{"formula": "Sr2SnTe3Se", "sg": "Ama2", "xc": "DFT (PBEsol)", "elastic-constant Debye temperature T_D [K]": 169.7}
{"formula": "HfTiCo₂W₂", "sg": "Imm2, #44", "xc": "DFT (PBEsol)", "elastic-constant Debye temperature T_D [K]": 335.7}
{"formula": "Ti₂TaGe₂Si₄", "sg": "C222, #21", "xc": "DFT (PBEsol)", "elastic-constant Debye temperature T_D [K]": 591.8}
{"formula": "Sr₄PbS₅", "sg": "I4/m, #87", "xc": "DFT (PBEsol)", "elastic-constant Debye temperature T_D [K]": 299.1}
{"formula": "Ba4Ga4Al3Si", "sg": "I-42m", "xc": "DFT (PBEsol)", "elastic-constant Debye temperature T_D [K]": 223.1}
{"formula": "Zn3Cd2HgTe6", "sg": "P3m1", "xc": "DFT (PBEsol)", "elastic-constant Debye temperature T_D [K]": 180.0}
{"formula": "BaIrPdO₆", "sg": "P312, #149", "xc": "DFT (PBEsol)", "elastic-constant Debye temperature T_D [K]": 306.5}
{"formula": "BaTa2O6", "sg": "P-31m", "xc": "BLYP", "elastic-constant Debye temperature T_D [K]": 311.4}